| compound | symmetry | method | bulk modulus K [GPa] |
|---|---|---|---|
| zinc metastannate | R32 | rigid-ion Morse (force field) | 160 |